Simulation summary

Calculations on AuMn2C(11-20) [R-3m, No. 166] (slab thickness = 4.3 Å) with HSE03 yield an average DOS within approximately ±0.2 eV of the Fermi level of 0.240 states/eV per atom, a spin polarization near EF of -21.20 % and a highest spin magnetic moment among all atomic sites of 3.399 μB.
Calculations on Li6Co4TiHf5 [Amm2, No. 38] with r2SCAN yield a volume per atom of 16.3 Å3/atom.